According to DFT (r2SCAN), PdSnF6 (space group R-3) has a total magnetic moment per atom of 0.00 μB per atom.

At the DFT (r2SCAN) level, rhombohedral diterbium trisulfide (space group R-3c, #167) (remark: 4f moments left out) shows a total magnetic moment per atom of 0.00 μB per atom.

At the DFT (PBE) level, Cr2As (space group P4/nmm) shows a total magnetic moment per atom of 0.00 μB per atom.

According to DFT (r2SCAN), tetragonal Co2(PO4)F (space group I4_1/amd, #141) has a total magnetic moment per atom of 0.00 μB per atom.